Simulation summary

La2NiAgZn (space group P21/m, monoclinic); WC; electronic DOS in a window of about ±0.2 eV centered on the Fermi energy: 0.817 states/eV per atom
Cu4MnSe4 (space group I-42m, tetragonal); r2SCAN; a-axis length: 5.571 Å; lattice parameter c: 11.26 Å; theoretical density: 5.940 g/cm^3; average nearest-neighbor distance: 2.417 Å; average distance between Se and its 5 nearest neighbours: 2.431 Å
YCo2Zn (space group R3m, rhombohedral); PBEsol; speed of sound (longitudinal, polycrystalline): 4.863 km s⁻¹; transverse elastic wave velocity in the polycrystal: 2.604 km s⁻¹; ΘD (elastic): 341.1 K
NaAlF4 (space group Cmcm), (110) surface, 10.6 Å film; HSE06; E_vac − E_CBM: 1.33 eV
ScInS3 (space group P21/m, monoclinic), 2D sheet, 1 layer; LDA; hole conductivity effective mass (directional harmonic mean): 0.438 m_e
Cu2HgSnS3Te (space group Cm, monoclinic), Se at the S position (site 2 of 2), 1 in 12; HSE06; electronic DOS in a window of about ±0.4 eV centered on the Fermi energy: 0.017 states/eV per atom
La12AgAl3 (space group P4/mmm, tetragonal), neutral La monovacancy (site 4 of 5), 32-atom cell, from the pure elements; HSE06 (remark: doubtful: it includes the strain energy of another functional's geometry); ΔEf: 0.58 eV
La2PdAl2(001) slab (space group C2/m, monoclinic), 9.2 Å film; r2SCAN (remark: doubtful: the cells may differ in a second way, such as a distortion that only some of them made, so their differences needn't come from the stated change); surface energy γ: 1.01 J m-2